Simulation summary

Crystal; Symmetry; System; Theory; Nearest-neighbour Au–O distance, charge state +1 [Å]
rhombohedral indium gallium zinc oxide (ZnInGaO4); R3m, No. 160; Au interstitial; r2SCAN; 1.97